DFT results

orthorhombic FLuS (Pnma, no. 62) by DFT-PBE -> density ρ 6.59 g/cm3, ΔE vs. competing phases 10 meV per atom, cohesive energy 5.70 eV per atom; vs expt.: FLuS (hexagonal β, P63/mmc): density = 6.73 g/cm³ (X-ray density)
hexagonal Ge2Ir3La (P6/mmm, no. 191) by DFT (r2SCAN) -> density ρ 13.41 g/cm3, ΔE vs. competing phases -1 meV per atom, D(E_F) 0.23 per eV per atom
tetragonal In12Mg3Ni2 (I4/mmm, no. 139) by DFT (r2SCAN) -> density ρ 6.76 g/cm3, ΔE vs. competing phases 62 meV per atom, cohesive energy 2.61 eV per atom, D(E_F) 0.41 per eV per atom
orthorhombic Ge6Nd2Pd (Amm2, no. 38) by DFT (r2SCAN) -> density ρ 7.25 g/cm3, D(E_F) 0.25 per eV per atom